DFT results

LaIrGe, thin (001)-oriented layer, about 10 Å thick (on the ordered crystal's own axes), with Y for the outermost La / r2SCAN meta-GGA / density of states within about 0.2 eV of the Fermi level: 0.515 states/eV per atom
(001)-oriented Y2InN surface (Cmcm, No. 63), 4.8 Å film / r²SCAN+D3(BJ) / density of states within about 0.2 eV of the Fermi level: 0.542 states/eV per atom
Rh5Zn4Si (P4/mmm) / HSE06 hybrid DFT / density of states within about 0.2 eV of the Fermi level: 0.242 states/eV per atom
(0001)-oriented AgCu8 surface (R-3, No. 148), 18.8 Å film / HSE06 hybrid DFT / density of states within about 0.2 eV of the Fermi level: 0.233 states/eV per atom
Hf2IrCo2 (P4/mbm), (101) surface, 9.1 Å film / DFT (PBEsol) (remark: doubtful) / density of states within about 0.2 eV of the Fermi level: 0.897 states/eV per atom
(001)-oriented FeCo4Ni7 surface (P-1, No. 2), 12.0 Å film / r2SCAN meta-GGA / density of states within about 0.2 eV of the Fermi level: 0.844 states/eV per atom / spin polarisation near the Fermi level: -66.55 % / largest spin moment on one atom: 3.098 μB
NbTi5C6 (C2/m), (010) surface, 4.6 Å film / DFT (PBEsol) / density of states within about 0.2 eV of the Fermi level: 0.512 states/eV per atom
(10-10)-oriented Hf3IrAu2Al3 surface (P-62m, No. 189), 17.3 Å film / DFT (PBEsol) / density of states within about 0.2 eV of the Fermi level: 0.534 states/eV per atom
Fe7Si (I4/mmm), (100) surface, 3.9 Å film / PBEsol+SOC / density of states within about 0.2 eV of the Fermi level: 1.097 states/eV per atom / largest spin moment on one atom: 2.526 μB / largest orbital moment on one atom, in size: 0.060 μB
Ca4Mg (P-421c, No. 114) / HISS / density of states within about 0.2 eV of the Fermi level: 0.797 states/eV per atom
TaMoFe4, thin (10-10)-oriented layer, about 8 Å thick, with Mn for the outermost Fe / DFT (PBEsol) / density of states within about 0.2 eV of the Fermi level: 1.299 states/eV per atom / spin polarisation near the Fermi level: -3.41 % / largest spin moment on one atom: 3.169 μB
(001)-oriented Ti2MoC3 surface (Pnma, No. 62), 9.1 Å film / DFT (PBEsol) / density of states within about 0.2 eV of the Fermi level: 0.390 states/eV per atom
(010)-oriented NiCu5Al6 surface (Cmmm, No. 65), 12.3 Å film / HSE06 hybrid DFT / density of states within about 0.2 eV of the Fermi level: 0.156 states/eV per atom
ordered Zr0.5Ti0.5Se2 (C2/m, No. 12), atomically thin sheet, 1 layer / rVV10 / density of states within about 0.2 eV of the Fermi level: 0.203 states/eV per atom
ScHfCu, (100) film, about 8 Å thick, with Ni for the outermost Cu / MGGAC / density of states within about 0.2 eV of the Fermi level: 0.768 states/eV per atom / spin polarisation near the Fermi level: 12.18 % / largest spin moment on one atom: 0.355 μB
Ta4W2Mo3 (P-3m1, No. 164) / HSE06 hybrid DFT / density of states within about 0.2 eV of the Fermi level: 0.535 states/eV per atom
(100)-oriented CaMnNiP2 surface (I-4m2, No. 119), 5.7 Å film / r2SCAN meta-GGA / density of states within about 0.2 eV of the Fermi level: 0.403 states/eV per atom / spin polarisation near the Fermi level: -27.85 % / largest spin moment on one atom: 3.589 μB
(100)-oriented TiNbAu surface (P4/nmm, No. 129), 8.3 Å film / DFT-LDA / density of states within about 0.2 eV of the Fermi level: 0.980 states/eV per atom
IrCuAl2 (Cmme) / r2SCAN meta-GGA / density of states within about 0.2 eV of the Fermi level: 0.074 states/eV per atom
(001)-oriented BaIn surface (Cmcm, No. 63), 5.5 Å film / r2SCAN meta-GGA / density of states within about 0.2 eV of the Fermi level: 1.041 states/eV per atom
(10-10)-oriented Y3CuAl3Ge2 surface (P-62m, No. 189), 18.1 Å film / HSE06 hybrid DFT / density of states within about 0.2 eV of the Fermi level: 0.316 states/eV per atom
(001)-oriented CrPdAs surface (Pnma, No. 62), 3.8 Å film / PBEsol+SOC / density of states within about 0.2 eV of the Fermi level: 0.763 states/eV per atom / largest spin moment on one atom: 3.311 μB / largest orbital moment on one atom, in size: 0.023 μB
(110)-oriented YHf4Ru5 surface (P4/mmm, No. 123), 4.6 Å film / HSE03 / density of states within about 0.2 eV of the Fermi level: 0.738 states/eV per atom
LaY4Al5 (P4/mmm), (110) surface, 10.2 Å film / HSE06 hybrid DFT / density of states within about 0.2 eV of the Fermi level: 0.352 states/eV per atom